Within r2SCAN+rVV10, DySi3O [R-3m, No. 166] (temperature: 300) is found to have a lattice thermal conductivity along [001] at 300 K obtained by solving the BTE with r2SCAN force constants of 4.53 W/(m K).
Within DFT (r2SCAN), ZnGa2GeN4 [I-42m, No. 121] (temperature: 300) is found to have a lattice thermal conductivity along [001] at 300 K obtained by solving the BTE with r2SCAN force constants of 91.96 W/(m K) and a relative increase in r²SCAN κ_lat at T = 300 K on removing phonon-isotope scattering of 10.7 %.
Within DFT (r2SCAN), BaZn2N2 [I41/amd, No. 141] (temperature: 300) is found to have a lattice thermal conductivity along [001] at 300 K obtained by solving the BTE with r2SCAN force constants of 2.07 W/(m K).
Rb7NbBi2Sb2 [P21] (temperature: 300) was studied in r2SCAN+rVV10, where its lattice thermal conductivity along [001] at 300 K obtained by solving the BTE with r2SCAN force constants equals 0.27 W/(m K).
Within DFT (r2SCAN), gallium(II) oxide [Imm2, No. 44] (temperature: 300) is found to have a lattice thermal conductivity along [001] at 300 K obtained by solving the BTE with r2SCAN force constants of 31.74 W/(m K).
Within r2SCAN+rVV10, MgGa2GeN4 [Pmn21, No. 31] (temperature: 300) is found to have a lattice thermal conductivity along [001] at 300 K obtained by solving the BTE with r2SCAN force constants of 98.47 W/(m K).
Tl2Ag2HgZn3As4Se12 [C2, No. 5] (temperature: 300) was studied in DFT (r2SCAN), where its lattice thermal conductivity along [001] at 300 K obtained by solving the BTE with r2SCAN force constants equals 0.28 W/(m K).
Within r2SCAN+rVV10, KAg3Sn4Si6As12 [R3m, No. 160] (temperature: 300) is found to have a lattice thermal conductivity along [001] at 300 K obtained by solving the BTE with r2SCAN force constants of 0.93 W/(m K).
Within DFT (r2SCAN), trirutile-type Al2TeO6 (temperature: 300) is found to have a lattice thermal conductivity along [001] at 300 K obtained by solving the BTE with r2SCAN force constants of 36.06 W/(m K).
CsAuSiTe3 [P213, No. 198] (temperature: 300) was studied in r2SCAN+rVV10, where its lattice thermal conductivity along [001] at 300 K obtained by solving the BTE with r2SCAN force constants equals 0.21 W/(m K).
MgAl2Te4 [Pmm2, No. 25] (temperature: 300) was studied in r2SCAN+rVV10, where its lattice thermal conductivity along [001] at 300 K obtained by solving the BTE with r2SCAN force constants equals 2.68 W/(m K).
Within r2SCAN+rVV10, Si4BC4P [R3m, No. 160] (temperature: 300, grain: 20) is found to have a lattice thermal conductivity along [001] at 300 K obtained by solving the BTE with r2SCAN force constants of 233.97 W/(m K).
Within DFT (r2SCAN), GaRh3O6 [Pc, No. 7] (temperature: 300) is found to have a lattice thermal conductivity along [001] at 300 K obtained by solving the BTE with r2SCAN force constants of 27.28 W/(m K).
Ra2ZrSi2O8 [P4bm, No. 100] (temperature: 300) was studied in DFT (r2SCAN), where its lattice thermal conductivity along [001] at 300 K obtained by solving the BTE with r2SCAN force constants equals 0.57 W/(m K).
Within r2SCAN+rVV10, NaPbLaTe3 [Imm2, No. 44] (temperature: 300) is found to have a lattice thermal conductivity along [001] at 300 K obtained by solving the BTE with r2SCAN force constants of 0.88 W/(m K).
Within DFT (r2SCAN), BaTa2Se4 [Pbcm, No. 57] (temperature: 300) is found to have a lattice thermal conductivity along [001] at 300 K obtained by solving the BTE with r2SCAN force constants of 4.29 W/(m K).
zircon-type tantalum orthoborate (temperature: 300) was studied in DFT (r2SCAN), where its lattice thermal conductivity along [001] at 300 K obtained by solving the BTE with r2SCAN force constants equals 52.00 W/(m K) and its r2SCAN-calculated κph/CLTE at T = 300 K equals 15.03 MW/m.
Pt6AsS11 [P2/m, No. 10] (temperature: 300) was studied in DFT (r2SCAN), where its lattice thermal conductivity along [001] at 300 K obtained by solving the BTE with r2SCAN force constants equals 6.23 W/(m K).
Within r2SCAN+rVV10, CuAu-ordered copper aluminum selenide [P-4m2, No. 115] (temperature: 300, grain: 20) is found to have a lattice thermal conductivity along [001] at 300 K obtained by solving the BTE with r2SCAN force constants of 6.89 W/(m K).
Within DFT (r2SCAN), Ac2Hf2O5S2 [I4/mmm, No. 139] (temperature: 300) is found to have a lattice thermal conductivity along [001] at 300 K obtained by solving the BTE with r2SCAN force constants of 5.69 W/(m K).
ZnBeSe2 [I-42d, No. 122] (temperature: 300) was studied in r2SCAN+rVV10, where its lattice thermal conductivity along [001] at 300 K obtained by solving the BTE with r2SCAN force constants equals 18.19 W/(m K).
Within DFT (r2SCAN), lithium beryllium silicate [I-4, No. 82] (temperature: 300) is found to have a lattice thermal conductivity along [001] at 300 K obtained by solving the BTE with r2SCAN force constants of 32.92 W/(m K).
Within DFT (r2SCAN), ordered Mg0.75Zn0.25O [Pm-3m, No. 221] (temperature: 300) is found to have a lattice thermal conductivity along [001] at 300 K obtained by solving the BTE with r2SCAN force constants of 22.88 W/(m K).
Within r2SCAN+rVV10, Cs8AuTl6In5 [R-3c, No. 167] (temperature: 300) is found to have a lattice thermal conductivity along [001] at 300 K obtained by solving the BTE with r2SCAN force constants of 0.21 W/(m K).
YFe3IrAs12 [R-3] (temperature: 300) was studied in DFT (r2SCAN), where its lattice thermal conductivity along [001] at 300 K obtained by solving the BTE with r2SCAN force constants equals 1.47 W/(m K).
calcite-type aluminium orthoborate [R-3c, No. 167] (temperature: 300) was studied in DFT (r2SCAN), where its lattice thermal conductivity along [001] at 300 K obtained by solving the BTE with r2SCAN force constants equals 42.51 W/(m K).
Cs3YBiSb [Pbcm] (temperature: 300) was studied in DFT (r2SCAN), where its lattice thermal conductivity along [001] at 300 K obtained by solving the BTE with r2SCAN force constants equals 0.52 W/(m K).
LiZr2Rh2CuPbSn [R3m, No. 160] (temperature: 300) was studied in r2SCAN+rVV10, where its lattice thermal conductivity along [001] at 300 K obtained by solving the BTE with r2SCAN force constants equals 1.29 W/(m K).
Ca2Mg(CO3)3 [Cc, No. 9] (temperature: 300) was studied in DFT (r2SCAN), where its lattice thermal conductivity along [001] at 300 K obtained by solving the BTE with r2SCAN force constants equals 1.59 W/(m K).
AuIn3Te5 [R3, No. 146] (temperature: 300) was studied in r2SCAN+rVV10, where its lattice thermal conductivity along [001] at 300 K obtained by solving the BTE with r2SCAN force constants equals 0.32 W/(m K).
Within DFT (r2SCAN), Na2GaAlSn4 [P21] (temperature: 300) is found to have a lattice thermal conductivity along [001] at 300 K obtained by solving the BTE with r2SCAN force constants of 1.16 W/(m K).
Within DFT (r2SCAN), aluminium monosulfide [P2/m, No. 10] (temperature: 300) is found to have a lattice thermal conductivity along [001] at 300 K obtained by solving the BTE with r2SCAN force constants of 1.56 W/(m K).